Computed values

formula; case; theory; remark; mean energy of the lowest majority-spin Ce f level in the conduction band (above the valence band edge) [eV]; bottom of the lowest majority-spin Ce f level in the conduction band (above the valence band edge) [eV]; top of the lowest majority-spin Ce f level in the conduction band (above the valence band edge) [eV]; filling of the lowest majority-spin Ce f level in the conduction band [%]; share on Ce of the lowest majority-spin Ce f level in the conduction band [%]
In2O3 (Ia-3) doped on In sites at an atomic ratio Ce/(Ce + In) = 6.25% (1.9×10²¹ cm⁻³); neutral dopants periodically arranged on sites of symmetry 2 with 6-fold oxygen coordination, undoped lattice constants from r2SCAN, SOC omitted; DFT-r2SCAN; "not checked against measurements; another form is close in energy, and other methods may prefer it; dopant states pin the Fermi level, so the carrier count is an estimate"; 2.94; 2.92; 2.95; 66; 97